Computed values

formula & case & theory & remark & result \\
\hline
clean Cu(111) surface & reaction Hf(OiPr)4 → Hf(OiPr)3* + OiPr* (Hf(OiPr)4 = tetraisopropoxohafnium) at a full inhibitor layer of acetic acid (bound by AcOH → C2H3O2* + ½ H2; 6.7 per nm²), less one molecule per cell,, 10 Pa gas pressure, 1.48 nm² cell & transition-state theory on r2SCAN+rVV10 & not checked against measurements; the inhibitors move aside, over an unknown barrier; with estimated vibrations & log10 of the prefactor of the reaction from the adsorbed state in s⁻¹ (250 °C) 11.9; log10 of the rate constant of the reaction from the adsorbed state in s⁻¹ (250 °C) 3.3 \\
non-crystalline HfO2 with 6.7 surface OH groups per square nanometer & reaction Hf(NMe2)4 → HfC8H24N4(H)* (in which the surface's O-H bond parts, with what it took from the surface in brackets; Hf(NMe2)4 = tetrakis(dimethylamido)hafnium) at a full inhibitor layer of FC6H4NH2 (bound by FC6H4NH2 + OH* → C6H5NF* + H2O; 3.3 per nm²), less one molecule per cell,, 1.19 nm² supercell & ωB97M-V//r2SCAN+rVV10 & not checked against measurements; from a constrained structure, not a true saddle; one patch of a glass that a learned potential made & transition-state energy (relative to the separated reactants) -1.34 eV \\
clean Ru(0001) surface & dicarbonyl(cyclopentadienyl)cobalt adsorbed on a full inhibitor layer of acetic acid (bound by AcOH → C2H3O2* + ½ H2; 7.6 per nm²), 10 Pa gas pressure, 1.57 nm² cell & transition-state theory on rev-vdW-DF2//r2SCAN+rVV10 & not checked against measurements; with estimated vibrations & log10 of the equilibrium fractional coverage by the intact molecule, ignoring reactions (250 °C) -10.4 \\
amorphous Al2O3 with a surface F density of 7.2 nm⁻² & reaction Ru(dmbd)(CO)3 → Ru(dmbd)(CO)2* + CO (Ru(dmbd)(CO)3 = tricarbonyl(2,3-dimethylbutadiene)ruthenium), 10 Pa gas pressure, 1.11 nm² cell & transition-state theory on rev-vdW-DF2//r2SCAN+rVV10 & this method missed its lab check on sticking probabilities; one patch of a glass that a learned potential made; the slab has a lower form & Arrhenius activation energy of the reaction from the adsorbed state (250 °C) 1.52 eV; log10 of the rate constant of the reaction from the adsorbed state in s⁻¹ (250 °C) -0.9; log10 of the reverse rate constant in s⁻¹ (250 °C) 10.8; log10 of the reaction probability per collision (250 °C) -10.3 \\